Simulation summary

| compound | symmetry | case | functional | calculated band gap [eV] |
|---|---|---|---|---|
| GaB7N8 | Imm2 | at 1.5 GPa | B3LYP | 2.67 |